Computed values

| formula | space group | theory | remark | magnetic moment [μ_B/atom] |
|---|---|---|---|---|
| Ac2AsTe | P63/mmc | PBEsol | - | 0.00 |
| Pt2OCl2 | I41/amd | r2SCAN+rVV10 | - | 0.00 |
| Na3ScGe2O7 | Pnma | r²SCAN | - | 0.00 |
| Ag2Pd | I4/mmm | PBEsol | - | 0.00 |
| GeRb2S3 | C2/m | r²SCAN | - | 0.00 |
| LiMo3O12V | R3 | r2SCAN+rVV10 | - | 0.00 |
| Co4P3Y | P4/mmm | r²SCAN | the magnetic order is undecided | 0.00 |
| CaMgCu2As2 | P-3m1 | r²SCAN | - | 0.00 |
| Y2Cl3 | C2/m | r2SCAN+rVV10 | - | 0.00 |
| InTe3Y | P3m1 | optB86b-vdW | - | 0.00 |
| RbBiMo2O8 | Pccm | r2SCAN+rVV10 | - | 0.00 |
| lead tellurate | C2/c | HSE06 | - | 0.00 |
| In10MoS2 | P3m1 | r2SCAN+rVV10 | - | 0.00 |
| K2MgTe2 | Ibam | r2SCAN+rVV10 | - | 0.00 |
| Cu4Pd4Sb4Y3 | P-43m | r²SCAN | - | 0.00 |
| Na3PtRa5 | I4mm | r²SCAN | - | 0.00 |